According to r2SCAN+rVV10, H/W(110) with 21.2 H atoms nm⁻² adsorbed on the originally clean surface (surface unit cell of 0.85 nm²) (remark: from a provisional projection) has a ⟨ICOHP⟩ of intact W–W back bonds, before modification, surface W sites taking up 4 added H of -2.60 eV and a mean ICOHP of the intact W–W back bonds after modification, for surface W bonded to 4 added H of -2.15 eV.